Calculated properties

crystal  case  theory  length of the shortest aluminum–aluminum bond [Å]  maximum Al–Al bond length [Å]  r(Al_surf–O_ads) [Å]
bare Al(111)  surface Al atom (bonded to 9 Al, and to O of the adsorbate; 0.2 Å above the adsorbate-free surface's top heavy atom) beside intact adsorbed Si(OEt)4, coverage 0.91 per nm²  r²SCAN+rVV10  2.82  3.01  2.27